Formula; Space group; System; Functional; Remark; Result; observed
Ni; Fm-3m; -; DFT-PBE; -; net magnetization 0.7 μB/atom; saturation moment per atom = 0.6 μB (bulk value)
MgZn2O3; R3; neutral magnesium vacancy defect (Vac_Mg) (site 1 of 2), supercell of 24 atoms; DFT-PBEsol; doubtful: the moment doesn't fit the electron count, so bands are partly filled on this k-mesh; "total magnetic moment per cell 1.782 Bohr magnetons; maximum atom-resolved spin moment 0.210 Bohr magnetons"; -